DFT results

compound & space group & system & theory & remark & result \\
\hline
HfN & Fm-3m & dissolved Ir, rich limits set by the pure elements or spontaneous vacancies, ignoring other compounds & r2SCAN meta-GGA & not checked against measurements & equilibrium activation energy for diffusion by the interstitial mechanism, relative to its most stable site (Hf-rich limit) 7.21 eV; equilibrium activation energy for diffusion by the interstitial mechanism, relative to its most stable site (N-rich limit) 7.07 eV \\
Al2O3 on 4H-SiC(0001) & - & O vacancy (charge 0; 1.8 Å into the amorphous Al2O3 from the interface at the C face (000-1) of 4H-SiC; nearest its centre are Al at 1.5 Å, Al at 1.8 Å and Al at 1.9 Å) in a stack & PBEsol on HSE06 geometries & atoms' shifts narrowly missed their lab check; one small model of the interface & defect-induced initial-state Al 2p core-level shift for one atom 3.1 Å from the defect center 0.00 eV; defect-induced initial-state C 1s core-level shift for one atom 3.3 Å from the defect center 0.03 eV; defect-induced initial-state C 1s core-level shift for one atom 3.4 Å from the defect center 0.10 eV; initial-state contribution to the defect-induced O 1s binding-energy shift ΔEB of an individual atom 3.4 Å from the defect center (algebraically lower of 2 distinct shifts at that distance) -0.10 eV; initial-state O 1s core-level shift (CLS) in binding energy due to the defect for a single atom at 3.4 Å from its centre (higher in value of 2 inequivalent sites there) -0.01 eV \\